the transition state in the aqueous cleavage of the Si-F bond of Si(SiH3)3-F (a cluster model of silicon after a halogen's etch) by water, 1 further explicit water, in pure water, direct path with no adduct; at this point: Si-O forms, Si-F breaks and 2 H transfers
functional: ωB97M-V/SMD//B3LYP-D4
WBI(Si–F_leaving): 0.28
partial charge on the central Si from IAO population analysis: 0.68 e
charge of the departing F atom in the intrinsic atomic orbital basis: -0.66 e
Si-O WBO (bond being formed): 0.61